ZnSnAs2(101) (I-42d)/CdSnP2(101) (I-42d) interface, lattice match 3 by r2SCAN+rVV10 (remark: not checked against measurements) => valence band offset (ZnSnAs2 relative to CdSnP2) 0.40 eV, conduction band offset (ZnSnAs2 relative to CdSnP2) -0.16 eV
R-3m Ba3P2O8(0001) on P42/mnm SnO2(101) by r2SCAN+rVV10 with HSE06 band edges => valence band offset (Ba3P2O8 relative to SnO2) 2.13 eV, conduction band offset (Ba3P2O8 relative to SnO2) 6.34 eV
Se(10-10) (P3_121)/InF3(0001) (R-3c) interface by r2SCAN+rVV10 with HSE06 band edges => valence band offset (Se relative to InF3) 5.29 eV, conduction band offset (Se relative to InF3) 0.43 eV
Si2N2O(110) (Cmc2_1)/Bi2MoO6(120) (Pca2_1) interface by r2SCAN+rVV10 with HSE06 band edges => valence band offset (Si2N2O relative to Bi2MoO6) 0.38 eV, conduction band offset (Si2N2O relative to Bi2MoO6) 3.99 eV
SrTe(100) (Fm-3m)/SrMoO4(001) (I4_1/a) interface by r2SCAN+rVV10 with HSE06 band edges => valence band offset (SrTe relative to SrMoO4) 3.73 eV, conduction band offset (SrTe relative to SrMoO4) 0.75 eV
MoSe2(0001) (P6_3/mmc)/BaMg2Sb2(0001) (P-3m1) interface by r2SCAN+rVV10 with HSE06 band edges => valence band offset (MoSe2 relative to BaMg2Sb2) -0.94 eV, conduction band offset (MoSe2 relative to BaMg2Sb2) -0.71 eV
F-43m CdS(110) on F-43m AlAs(110) by r2SCAN+rVV10 => valence band offset (CdS relative to AlAs) -0.91 eV
F-43m AlSb(110) on I-42d AgInSe2(110), fit 2 by r2SCAN+rVV10 (remark: not checked against measurements) => valence band offset (AlSb relative to AgInSe2) 0.72 eV, conduction band offset (AlSb relative to AgInSe2) 1.63 eV